First-principles data

rhombohedral F7Na3Ti in R3m | PBEsol | volume 13.0 Å^3/atom
Cu2CdGeSTe3 in Cm | LDA | volume 25.0 Å^3/atom